NH<sub>2</sub>/NH-terminated β-Si<sub>3</sub>N<sub>4</sub>(0001) (6.0 NH<sub>2</sub> nm⁻², 6.0 NH nm⁻²), band of the antisymmetric Si-N stretch of NH bonded to two Si (mixed with the rock of NH2 bonded to Si; one mode per cell) at the reacting site after the step N-H* + Hf(NEtMe)4 → N-Hf(NEtMe)3* + HNEtMe, slab model with a cell area of 1.5 nm²; GGA-PBEsol (remark: the product may have lower forms); ⟨d⟩ of the stretching bonds: 1.713 angstrom
hydroxylated (-111) surface of monoclinic ZrO<sub>2</sub> with 4.5 bridging OH groups per nm², band of the symmetric Si-C stretch of CH3 bonded to Si (one mode per cell) at the reacting site after the step O-H* + SiMe3(NMe2) → O-SiMe3* + HNMe2, slab model with a cell area of 1.3 nm²; r²SCAN+rVV10 (remark: the product may have lower forms); ⟨d⟩ of the stretching bonds: 1.867 angstrom; Cartesian force constant of the bonded pair projected onto the bond axis: 14.7 eV/Å²
hydroxylated monoclinic HfO2(-111), with 2.3 terminal OH and 2.3 bridging OH per nm², band of the antisymmetric C-H stretch of CH3 bonded to Si (6 modes per cell) at the reacting site after the step O-H* + SiMe3Cl → O-SiMe3* + HCl, 1.3 nm² cell; rev-vdW-DF2 (remark: the product may have lower forms); ⟨d⟩ of the stretching bonds: 1.104 angstrom
otherwise H-terminated Si(001)-2×1, band of the symmetric Si-H stretch of SiH2 bonded to Ge and Si (one mode per cell) at the reacting site after the step Si2H6(g) → Si2H5* + H* (at the two atoms of one dimer (bare Si and bare Ge)), slab model with a cell area of 2.4 nm²; rev-vdW-DF2 (remark: the product may have lower forms); ⟨d⟩ of the stretching bonds: 1.501 angstrom
α-cristobalite SiO<sub>2</sub>(101) slab bearing 4.9 single silanols (≡Si-OH) per square nanometer of surface, band of the O-H stretch of weakly hydrogen-bonded OH bonded to Si (3 modes per cell) at the reacting site before the step O-H* + Hf(OMe)4 → O-Hf(OMe)3* + MeOH, slab model with a cell area of 1.6 nm²; r²SCAN+rVV10; ⟨d⟩ of the stretching bonds: 0.968 angstrom; Cartesian force constant of the bonded pair projected onto the bond axis: 47.1 eV/Å²; H···O H-bond distance: 2.30 angstrom
OH-terminated α-Al<sub>2</sub>O<sub>3</sub>(0001) with 15.3 bridging OH nm⁻², band of the Mo-O stretch of O bonded to Al and Mo (one mode per cell) at the reacting site before the step O-MoF5* + H2O → O-MoF4(OH)* + HF (earlier: MoF6 binds at O-H and loses F as HF), slab model with a cell area of 1.4 nm²; r²SCAN+rVV10; ⟨d⟩ of the stretching bonds: 1.759 angstrom; Cartesian force constant of the bonded pair projected onto the bond axis: 31.9 eV/Å²
H-covered Ge(111), band of the antisymmetric As-H stretch of AsH2 bonded to Ge (one mode per cell) at the reacting site after the step AsH3(g) + H* → AsH2* + H2(g) (at a surface Ge atom), 1.2 nm² cell; GGA-PBEsol (remark: the product may have lower forms); ⟨d⟩ of the stretching bonds: 1.534 angstrom